DFT results

compound & space group & system & method & remark & result \\
\hline
Sr$_{2}$Fe$_{2}$OS$_{2}$Br$_{2}$ & I4/mmm, No. 139 & - & HSE12 & - & average volume per atom 21.0 A^3/atom \\
ZrPd$_{2}$Au & I4/mmm, No. 139 & - & MACE-MPA-0 (machine-learned potential) & - & min. optical phonon freq. at Γ (imag. as negative) 115.0 cm⁻¹ \\
V2Ni2PtPd & Pmm2 & -1% biaxial strain in the (100) plane & DFT (r2SCAN) & - & maximum distance from Pd to its first-shell neighbors 2.692 angstrom; (100) out-of-plane strain 0.960 % \\
Co$_{2}$ZnSi$_{2}$ & P4/mbm, No. 127 & - & DFT (PBEsol) & without LO-TO splitting & top zone-centre optical mode 443 cm⁻¹ \\
Rb$_{2}$Pb$_{2}$STe$_{2}$ & C2/m, No. 12 & - & vdW-DF3-opt2 & - & formation energy per atom -0.70 eV atom⁻¹ \\
ZnSc2SeS3 & Cm & on the lattice of ZnGa2SeS3 & DFT (PBEsol) & - & min. optical phonon freq. at Γ (imag. as negative) 53.48 cm⁻¹; average high-frequency dielectric constant 7.208; long-wavelength index of refraction (isotropic average) 2.685 \\
BaZn$_{4}$Si$_{3}$ & P4/mmm, No. 123 & - & optB88-vdW & - & D(E) averaged from about 0.2 eV below to about 0.2 eV above E$_{F}$ 0.239 states/eV per atom \\
SnGe$_{3}$O$_{8}$ & R$\bar{3}$, No. 148 & - & PET-OMat-S (machine-learned potential) & - & frequency of the highest optical mode at Γ in the computed cell 685.7 cm⁻¹ \\
Hf$_{2}$GaBi$_{3}$ & P$\bar{4}$m2, No. 115 & ε$_{biax}$ = -3% in the (001) plane & hybrid DFT (HSE06) & - & calculated band gap 0.00 eV \\
AgMn$_{2}$TlTe$_{4}$ & I$\bar{4}$2m, No. 121 & - & MS0 & - & calculated direct gap E$_{g}$,dir 0.806 eV \\
CsScSSe & R3m & - & BLYP & - & average volume per atom 29.7 A^3/atom \\
ScInS$_{2}$ & R3m, No. 160 & - & DFT (PBEsol) & - & formation energy per atom -1.35 eV atom⁻¹ \\
Ca$_{3}$SnSe$_{4}$ & P4/mmm, No. 123 & pressurized to 0.5 GPa & CHGNet 0.3.0 (machine-learned potential) & - & average volume per atom 26.6 A^3/atom \\
InAl$_{3}$P$_{2}$As$_{2}$ & Amm2, No. 38 & ε_[100] = +2.4%, uniaxial & DFT (r2SCAN) & - & calculated band gap 1.52 eV \\
LiCaCoH6 & F-43m & -2% biaxial strain in the (110) plane & PBEsol+DMFT & - & largest long-lived d-shell local moment in the paramagnetic state 0.026 Bohr magnetons; max. d-shell μ$_{inst}$ 1.182 Bohr magnetons \\
AgGa$_{2}$AsTe$_{2}$ & I$\bar{4}$m2, No. 119 & - & DFT (r2SCAN) & doubtful: the gap is so narrow that the bands may be inverted & electron effective mass 0.03 m_e \\
WSn & P6/mmm, No. 191 & lattice fixed to that of VSn & DFT (r2SCAN) & - & ab-plane electron-phonon resistivity at 300 K 22.91 uOhm cm; phonon-limited resistivity along the c axis at 300 K 10.58 uOhm cm; dimensionless electron–phonon coupling λ$_{el}$-ph 0.413; electron mean free path λ (300 K) 7.872 nm \\
K2CuIrH6 & P-3m1 & +0.5% biaxial strain in the (0001) plane & hybrid DFT (HSE06) & - & average volume per atom 14.4 A^3/atom \\
Au4TeSe & P4mm & - & r²SCAN+D3(BJ) & - & ρ 10.83 g/cm³; average nearest-neighbor distance ⟨d$_{NN}$⟩ 2.565 angstrom; lattice parameter along the a axis 5.720 angstrom; unit-cell edge length c 4.660 angstrom; mean Au–neighbor distance (6 nearest neighbors) 2.775 angstrom \\
CuAuGa$_{2}$S$_{4}$ & I$\bar{4}$, No. 82 & - & DFT (PBEsol) & - & electron effective mass 0.08 m_e \\
KLuO2 & P63/mmc & +2.25% shear strain between [1-100] and [11-20] & DFT (PBEsol) & - & strain energy 1.842 meV atom⁻¹; shear component of the stress tensor 1.752 GPa \\
ZrTaNb$_{2}$Ge$_{2}$ & P4mm, No. 99 & - & hybrid DFT (HSE06) & - & D(E) averaged from about 0.4 eV below to about 0.4 eV above E$_{F}$ 0.300 states/eV per atom \\
InGa3P3As & R3m & -1.5% biaxial strain in the (0001) plane & CHGNet 0.3.0+D3(BJ) (machine-learned potential) & without LO-TO splitting & top zone-centre optical mode 264 cm⁻¹ \\
TaSi$_{2}$C$_{3}$ & P3m1, No. 156 & ε_[0001] = -1%, uniaxial & DFT (r2SCAN) & without LO-TO splitting & top zone-centre optical mode 817 cm⁻¹ \\